First-principles data

Q: What does HSE give for Co4NbTa3Ge4 [P-43m] (remark: doubtful: it includes the strain energy of another functional's geometry)?
A: The ΔE_mix vs. F-43m NbCoGe and F-43m TaCoGe is -0.389 meV atom⁻¹.